Simulation summary

otherwise hydrogen-covered silicon (111) surface, reaction BCl3(g) → BCl2* + Cl* (dissociative adsorption) at two neighbouring top atoms (bare Si and bare Si), 1.15 nm² surface cell; r²SCAN+rVV10; change in the product's energy relative to the separated reactants on including ZPE: 0.03 eV